Simulation summary

Q: What does derived from perturbation theory for the dielectric response (r2SCAN) give for TlI5 (space group P-1)?
A: The birefringence within the layers is 1.553.

Task: estimate the derived from perturbation theory for the dielectric response (r2SCAN) result for HfNI (space group R-3m).
Answer: birefringence within the layers 0.000

Task: estimate the derived from perturbation theory for the dielectric response (r2SCAN) result for gallium oxybromide (space group Pmmn).
Answer: birefringence within the layers 0.249

Task: estimate the derived from perturbation theory for the dielectric response (r2SCAN) result for cadmium thiocyanate (space group C2/m).
Answer: birefringence within the layers 0.365